Simulation summary

PBEsol run on ordered CdS0.8Se0.2 [R3m], external pressure of 6 GPa finished: unit-cell parameter a = 4.046 Å, unit cell dimension c = 49.59 Å, D_calc = 5.452 g cm⁻³, mean nearest-neighbour (NN) spacing = 2.468 Å, Cd-site bond length averaged over the 4 nearest neighbours = 2.479 Å
PBE+D3(BJ) run on InGaSe2 [R3m] finished: ΔHf = -0.51 eV atom⁻¹